DFT results

Task: estimate the r²SCAN+D3(BJ)-ATM result for La2Y3Ta2O12 (C2/m, no. 12) (remark: doubtful: a missing or small moment may come from starting with too little spin, or none).
Answer: electronic DOS in a window of about ±0.4 eV centered on the Fermi energy 0.096 states/eV per atom

Task: estimate the PBEsol result for NbVO5 (Ama2, no. 40) (biaxial ε∥ = +3.6%, (001) plane).
Answer: volume per atom 20.3 Å³ per atom

Q: What does PBEsol give for WMoSiGe3 (Cm, no. 8)?
A: The electronic DOS in a window of about ±0.2 eV centered on the Fermi energy is 0.202 states/eV per atom, the Voigt–Reuss–Hill shear modulus is 157.8 GPa, the modulus of elasticity (Hill average) is 372.9 GPa, the νH is 0.181, the speed of sound (longitudinal, polycrystalline) is 6.350 km s⁻¹ and the polycrystalline transverse sound velocity is 3.963 km s⁻¹.

Q: What does PET-OMat-S (machine-learned potential) give for Al5N2P3 (Imm2) (remark: without LO-TO splitting)?
A: The top zone-centre optical mode is 677 cm-1.

Q: What does r²SCAN+D3(BJ) give for Te2Se (P63mc, no. 186) (at p = 6 GPa)?
A: The theoretical minimum direct energy gap is 0.426 eV.

Task: estimate the LDA result for Hf3Pt2 (P-3m1, no. 164).
Answer: electronic DOS in a window of about ±0.2 eV centered on the Fermi energy 0.920 states/eV per atom

Task: estimate the vdW-DF-C09 result for Cs2K2OBr2 (I4/mmm, no. 139).
Answer: volume per atom 32.9 Å³ per atom

Q: What does r2SCAN give for CuIrS2 (P21/m)?
A: The ΔEf is -0.40 eV/atom.

Q: What does r2SCAN give for Li2Zn2AsP (Cm, no. 8) (uniaxial strain ∥ [100]: +2.4%)?
A: The longest Zn bond length in the first coordination shell is 3.103 Å and the mean transverse strain ε_trans is -0.393 %.

Task: estimate the HSE06 result for CuBiTe (Pmn21).
Answer: volume per atom 25.5 Å³ per atom

Q: What does HSE06 give for LuAlTa2O8 (P2/m, no. 10)?
A: The theoretical energy band gap is 3.95 eV.

Q: What does r2SCAN give for MgCdZn3S5 (R3m) (+2% biaxial strain in the (0001) plane)?
A: The strain energy Es is 6.674 meV atom⁻¹ and the mean in-plane stress (negative in compression) is 2.454 GPa.

Task: estimate the Stillinger-Weber (force field) result for CdZnSSe (P3m1, no. 156) (ε_biax = -2.4% in the (0001) plane, all other strains zero).
Answer: wavenumber of the lowest-lying optical phonon at the Brillouin zone centre (negative if imaginary) 40.28 cm-1

Task: estimate the PBEsol result for TiW2Pt (Ama2).
Answer: θD^el 356.8 K

Q: What does PET-MAD-S 1.6+D3(BJ) (machine-learned potential) give for MgZn5S3Se3 (P3m1, no. 156)?
A: The volume per atom is 21.3 Å³ per atom.

Task: estimate the r²SCAN+D3(BJ) result for Bi2P2Te4I3Br (Cm, no. 8).
Answer: electron effective mass m* 0.38 m_0

Q: What does HSEsol give for MgCd2Zn2S5 (Imm2, no. 44) (biaxial ε∥ = -0.5%, (001) plane)?
A: The volume per atom is 21.8 Å³ per atom.

Q: What does PET-OMat-S+D3(BJ) (machine-learned potential) give for Bi2S2Te (C2/m, no. 12)?
A: The bulk modulus is 38 GPa.

Task: estimate the mBEEF result for ZrPd2Ga (P63/mmc, no. 194).
Answer: electronic DOS in a window of about ±0.2 eV centered on the Fermi energy 0.570 states/eV per atom

Task: estimate the PET-MAD-S 1.6 (machine-learned potential) result for GaAl2P2As (I-4m2, no. 119) (uniaxial strain ∥ [110]: +1.5%).
Answer: volume per atom 21.3 Å³ per atom

Q: What does revTPSS give for YSi (P21/m)?
A: The electronic DOS in a window of about ±0.4 eV centered on the Fermi energy is 0.533 states/eV per atom.

Q: What does MGGAC give for MoAlO4 (Cmmm, no. 65) (using the MoInO4 cell parameters)?
A: The largest atomic spin magnetic moment is 0.955 μ_B.

Q: What does CHGNet 0.3.0 (machine-learned potential) give for SrPt5 (P6/mmm) (+2.4% biaxial strain in the (10-10) plane, other dimensions held) (remark: without LO-TO splitting)?
A: The top zone-centre optical mode is 143 cm-1.

Task: estimate the PET-OMAD-S (machine-learned potential) result for La2AlPtGe2 (Pc).
Answer: Voigt–Reuss–Hill shear modulus 37.31 GPa, modulus of elasticity (Hill average) 97.39 GPa, highest Γ-point phonon frequency of the simulation cell 346.2 cm-1, excess enthalpy over a mechanical mixture of I41md LaAlGe and I41md LaPtGe -26.05 meV atom⁻¹, νH 0.305 and speed of sound (longitudinal, polycrystalline) 4.114 km s⁻¹